{"compound": "breakdown of CH3NH already adsorbed on molybdenum (321) into CH3* and NH*", "method": "harmonic transition-state theory on optB88-vdW//rev-vdW-DF2", "remark": "the same calculation in rev-vdW-DF2 missed its lab check on barriers", "200 °C forward rate constant, log10(k/s⁻¹)": -1.5, "300 °C forward rate constant, log10(k/s⁻¹)": 1.2, "400 °C forward rate constant, log10(k/s⁻¹)": 3.0, "log10 of the reverse rate coefficient in s⁻¹ per surface site at 300 °C, for unit coverages of the reacting species": -7.8}
{"compound": "the reaction Si(CH3)3(N(C(CH3)(NCH3))(CH3))* → Si(CH3)2(N(C(CH3)(NCH3))(CH3))* + CH3* on Ru(0001)", "method": "harmonic transition-state theory on r²SCAN+rVV10//rev-vdW-DF2", "remark": "the same calculation in rev-vdW-DF2 missed its lab check on barriers", "200 °C forward rate constant, log10(k/s⁻¹)": 7.2, "300 °C forward rate constant, log10(k/s⁻¹)": 8.1, "400 °C forward rate constant, log10(k/s⁻¹)": 8.7, "log10 of the reverse rate coefficient in s⁻¹ per surface site at 300 °C, for unit coverages of the reacting species": -4.0, "log10 γ at 300 °C, γ = reaction probability per gas-surface collision": 0.0}
{"compound": "dissociation of adsorbed Ti(C6H6)2 into adsorbed Ti(C6H6) and C6H6 on the Al-terminated Al3Ti(110) surface", "method": "harmonic transition-state theory on optB88-vdW//rev-vdW-DF2", "remark": "the same calculation in rev-vdW-DF2 missed its lab check on barriers; DFT didn't follow the whole path", "200 °C forward rate constant, log10(k/s⁻¹)": 4.2, "300 °C forward rate constant, log10(k/s⁻¹)": 5.8, "400 °C forward rate constant, log10(k/s⁻¹)": 6.9, "log10 of the reverse rate coefficient in s⁻¹ per surface site at 300 °C, for unit coverages of the reacting species": -5.4, "log10 γ at 300 °C, γ = reaction probability per gas-surface collision": -3.9}
{"compound": "the reaction ZrCp2* → Zr(cyclo[CCHCHCHCH])(Cp)* + H* on Si-terminated ZrSi2(021) (axes c < a < b)", "method": "harmonic transition-state theory on r²SCAN+rVV10//rev-vdW-DF2", "remark": "the same calculation in rev-vdW-DF2 missed its lab check on barriers", "200 °C forward rate constant, log10(k/s⁻¹)": 9.1, "300 °C forward rate constant, log10(k/s⁻¹)": 9.8, "400 °C forward rate constant, log10(k/s⁻¹)": 10.3, "log10 of the reverse rate coefficient in s⁻¹ per surface site at 300 °C, for unit coverages of the reacting species": -2.2}
{"compound": "reaction of adsorbed Ti(NH)Br4 to give adsorbed Ti(HBr)NBr3 on a slab of TiN(100) terminated by N/Ti", "method": "harmonic transition-state theory on optB88-vdW//rev-vdW-DF2", "remark": "the same calculation in rev-vdW-DF2 missed its lab check on barriers; no saddle was found on the path", "200 °C forward rate constant, log10(k/s⁻¹)": -0.3, "300 °C forward rate constant, log10(k/s⁻¹)": 2.2, "400 °C forward rate constant, log10(k/s⁻¹)": 4.1}
{"compound": "reaction CH2* + O* → CH* + OH* on the Cu(111) surface", "method": "harmonic transition-state theory on r²SCAN+rVV10//rev-vdW-DF2", "remark": "the same calculation in rev-vdW-DF2 missed its lab check on barriers", "base-10 logarithm of the per-site forward rate constant in s⁻¹ at 200 °C and unit coverages": 2.2, "base-10 logarithm of the per-site forward rate constant in s⁻¹ at 300 °C and unit coverages": 4.0, "base-10 logarithm of the per-site forward rate constant in s⁻¹ at 400 °C and unit coverages": 5.3, "log10 of the reverse rate coefficient in s⁻¹ per surface site at 300 °C, for unit coverages of the reacting species": 3.1}
{"compound": "H2_ad → 2 H_ad on Ir(111) with a preadsorbed I layer of 6.8 atoms nm⁻²", "system": "lateral cell area: 1.03 nm²", "method": "harmonic transition-state theory on RPBE//rev-vdW-DF2", "remark": "an adsorbed state may be short-lived; getting through the layer probably has a higher barrier; no saddle was found on the path", "200 °C forward rate constant, log10(k/s⁻¹)": 5.8, "300 °C forward rate constant, log10(k/s⁻¹)": 6.7, "400 °C forward rate constant, log10(k/s⁻¹)": 7.3}
{"compound": "Al(C2H5)Br* → AlBr* + C2H5* on Al/Sc-terminated Al3Sc(111)", "method": "harmonic transition-state theory on r²SCAN+rVV10//rev-vdW-DF2", "remark": "the same calculation in rev-vdW-DF2 missed its lab check on barriers", "200 °C forward rate constant, log10(k/s⁻¹)": 0.9, "300 °C forward rate constant, log10(k/s⁻¹)": 2.7, "400 °C forward rate constant, log10(k/s⁻¹)": 4.1, "log10 of the reverse rate coefficient in s⁻¹ per surface site at 300 °C, for unit coverages of the reacting species": 5.0}
{"compound": "reaction C2* → 2 C* on Si-terminated C49-TiSi2(021) (axes a < c < b)", "method": "harmonic transition-state theory on r²SCAN+rVV10//rev-vdW-DF2", "remark": "the same calculation in rev-vdW-DF2 missed its lab check on barriers", "200 °C forward rate constant, log10(k/s⁻¹)": 3.3, "300 °C forward rate constant, log10(k/s⁻¹)": 5.1, "400 °C forward rate constant, log10(k/s⁻¹)": 6.4, "log10 of the reverse rate coefficient in s⁻¹ per surface site at 300 °C, for unit coverages of the reacting species": -3.9}
{"compound": "AlBrI3* → AlI3* + Br* step on the Al-terminated γ-TiAl(110) slab", "method": "harmonic transition-state theory on optB88-vdW//rev-vdW-DF2", "remark": "the same calculation in rev-vdW-DF2 missed its lab check on barriers; a reactant or product has no intact minimum", "200 °C forward rate constant, log10(k/s⁻¹)": 7.2, "300 °C forward rate constant, log10(k/s⁻¹)": 8.1, "400 °C forward rate constant, log10(k/s⁻¹)": 8.7}
{"compound": "reaction SiI4(a) → SiI3(a) + I(a) on δ-Ni2Si(100), Ni termination, b < a < c axis convention", "method": "harmonic transition-state theory on r²SCAN+rVV10//rev-vdW-DF2", "remark": "the same calculation in rev-vdW-DF2 missed its lab check on barriers; the saddle has no imaginary mode on a rigid slab; the barrier may be too low, as DFT didn't follow the whole path; it probably has a faster way to split; the saddle is mainly another motion than the bond's breaking", "200 °C forward rate constant, log10(k/s⁻¹)": 11.9, "300 °C forward rate constant, log10(k/s⁻¹)": 12.0, "400 °C forward rate constant, log10(k/s⁻¹)": 12.0, "log10 of the reverse rate coefficient in s⁻¹ per surface site at 300 °C, for unit coverages of the reacting species": -8.5, "log10 γ at 300 °C, γ = reaction probability per gas-surface collision": 0.0}
{"compound": "H loss from adsorbed Ir(CH2CHCH2)3 to give Ir(CH2CHCH2)2(CH2CHCH)* and H* on the Al/Ir termination of IrAl(110) after preadsorption of 2.8 CH2CHCH2/nm²", "system": "lateral cell area: 1.79 nm²", "method": "harmonic transition-state theory on optB88-vdW//rev-vdW-DF2", "remark": "the same calculation in rev-vdW-DF2 missed its lab check on clean surfaces' barriers; may be too fast, as any rise to the separated fragments isn't counted", "200 °C forward rate constant, log10(k/s⁻¹)": 6.7, "300 °C forward rate constant, log10(k/s⁻¹)": 7.6, "400 °C forward rate constant, log10(k/s⁻¹)": 8.3, "log10 of the reactive uptake coefficient at 300 °C, excluding site blocking by the layer": -2.7}
{"compound": "reaction Rh(cod)(Cp)* + O* → Rh(cyclo[CH2CH2CHCHCH2CHCHCH])(Cp)* + OH* on Rh(111) precovered with 5.1 O per nm²", "system": "1.57 nm² cell, cod: 1,5-cyclooctadiene", "method": "harmonic transition-state theory on rev-vdW-DF2", "remark": "this method missed its lab check on clean surfaces' barriers; may be too fast, as any rise to the separated fragments isn't counted", "base-10 logarithm of the per-site forward rate constant in s⁻¹ at 200 °C and unit coverages": -0.6, "base-10 logarithm of the per-site forward rate constant in s⁻¹ at 300 °C and unit coverages": 1.7, "base-10 logarithm of the per-site forward rate constant in s⁻¹ at 400 °C and unit coverages": 3.3}
{"compound": "dissociation of adsorbed SiClF3 into SiF3* and Cl* on Si-terminated t-WSi2(112) (tetragonal)", "method": "harmonic transition-state theory on r²SCAN+rVV10//rev-vdW-DF2", "remark": "the same calculation in rev-vdW-DF2 missed its lab check on barriers", "200 °C forward rate constant, log10(k/s⁻¹)": 5.8, "300 °C forward rate constant, log10(k/s⁻¹)": 6.9, "400 °C forward rate constant, log10(k/s⁻¹)": 7.6, "log10 of the reverse rate coefficient in s⁻¹ per surface site at 300 °C, for unit coverages of the reacting species": -4.9, "log10 γ at 300 °C, γ = reaction probability per gas-surface collision": -6.4}
{"compound": "the reaction SiCl2N(C(CH3)(NCH3))(CH3)* → Me-amd* + SiCl2* on Co/Si-terminated CoSi(100)", "system": "Me-amd: N,N'-dimethylacetamidinate", "method": "harmonic transition-state theory on RPBE//rev-vdW-DF2", "200 °C forward rate constant, log10(k/s⁻¹)": 6.7, "300 °C forward rate constant, log10(k/s⁻¹)": 7.8, "400 °C forward rate constant, log10(k/s⁻¹)": 8.6, "log10 of the reverse rate coefficient in s⁻¹ per surface site at 300 °C, for unit coverages of the reacting species": 6.8}
{"compound": "NH_ads → H_ads + N_ads on RuAl(100), Al-terminated", "method": "harmonic transition-state theory on optB88-vdW//rev-vdW-DF2", "remark": "the same calculation in rev-vdW-DF2 missed its lab check on barriers", "200 °C forward rate constant, log10(k/s⁻¹)": -3.0, "300 °C forward rate constant, log10(k/s⁻¹)": -0.2, "400 °C forward rate constant, log10(k/s⁻¹)": 1.8, "log10 of the reverse rate coefficient in s⁻¹ per surface site at 300 °C, for unit coverages of the reacting species": 0.5}
{"compound": "reaction Co(CH3CH(CH2)CH3)(tmeda)Cl* → Co(tmeda)Cl* + CH3CH(CH2)CH3* on Al/Co-terminated CoAl(110)", "system": "tmeda: tetramethylethylenediamine", "method": "harmonic transition-state theory on r²SCAN+rVV10//rev-vdW-DF2", "remark": "the same calculation in rev-vdW-DF2 missed its lab check on barriers; a bond is so stretched that an adsorbate may be little more than its pieces; the energy of spin polarization is rev-vdW-DF2's; may be too high, as its change with spin is borrowed; the barrier may be far too high, as the path may not begin at the reactant's lowest pose; the slab's lower magnetic state isn't used", "200 °C forward rate constant, log10(k/s⁻¹)": 5.0, "300 °C forward rate constant, log10(k/s⁻¹)": 6.4, "400 °C forward rate constant, log10(k/s⁻¹)": 7.3}
{"compound": "reaction Mo(Cp)* → Mo* + (Cp)* on Si-terminated hexagonal MoSi2(10-11)", "method": "harmonic transition-state theory on RPBE//rev-vdW-DF2", "remark": "only an estimate, as no saddle converged", "200 °C forward rate constant, log10(k/s⁻¹)": -14.7, "300 °C forward rate constant, log10(k/s⁻¹)": -9.9, "400 °C forward rate constant, log10(k/s⁻¹)": -6.5, "log10 of the reverse rate coefficient in s⁻¹ per surface site at 300 °C, for unit coverages of the reacting species": 9.2}
{"compound": "the reaction MoN(CO)* → Mo(CO)* + N* on Mo/N-terminated β-Mo2N(001)", "method": "harmonic transition-state theory on RPBE//rev-vdW-DF2", "remark": "the saddle has no imaginary mode on a rigid slab", "200 °C forward rate constant, log10(k/s⁻¹)": 2.3, "300 °C forward rate constant, log10(k/s⁻¹)": 4.1, "400 °C forward rate constant, log10(k/s⁻¹)": 5.3, "log10 of the reverse rate coefficient in s⁻¹ per surface site at 300 °C, for unit coverages of the reacting species": 7.9}
{"compound": "*CH3C(CH)N → *CH2C(CH)N + *H on CoSi2(111) (Si-terminated)", "method": "harmonic transition-state theory on r²SCAN+rVV10//rev-vdW-DF2", "remark": "the same calculation in rev-vdW-DF2 missed its lab check on barriers", "200 °C forward rate constant, log10(k/s⁻¹)": 1.5, "300 °C forward rate constant, log10(k/s⁻¹)": 3.4, "400 °C forward rate constant, log10(k/s⁻¹)": 4.7, "log10 of the reverse rate coefficient in s⁻¹ per surface site at 300 °C, for unit coverages of the reacting species": 6.1}
{"compound": "the reaction SiF2I* → SiF2* + I* on Ru/Si-terminated CsCl-type RuSi(110)", "method": "harmonic transition-state theory on optB88-vdW//rev-vdW-DF2", "remark": "the same calculation in rev-vdW-DF2 missed its lab check on barriers", "200 °C forward rate constant, log10(k/s⁻¹)": 10.0, "300 °C forward rate constant, log10(k/s⁻¹)": 10.5, "400 °C forward rate constant, log10(k/s⁻¹)": 10.8, "log10 of the reverse rate coefficient in s⁻¹ per surface site at 300 °C, for unit coverages of the reacting species": 9.8}
{"compound": "H loss from CH3CH2CH2* to give CH3CH2CH* and H* on the Si-terminated (210) facet of HfSi (axis convention b < c < a)", "method": "harmonic transition-state theory on RPBE//rev-vdW-DF2", "200 °C forward rate constant, log10(k/s⁻¹)": 4.3, "300 °C forward rate constant, log10(k/s⁻¹)": 5.8, "400 °C forward rate constant, log10(k/s⁻¹)": 6.8, "log10 of the reverse rate coefficient in s⁻¹ per surface site at 300 °C, for unit coverages of the reacting species": 4.3}